Calculated properties

| Crystal | Space group | Case | Method | Result |
|---|---|---|---|---|
| Al₅As₂Sb₃ | Cm | - | PET-MAD-S 1.6+D3(BJ) (machine-learned potential) | formation energy -0.35 eV atom⁻¹ |
| Bi₃AsS₃ | P2₁/m | neutral Bi antisite on the S site (Bi_{S}) (site 2 of 3), relative to the pure elements, supercell of 28 atoms | GGA-PBEsol | energy of formation 1.60 eV |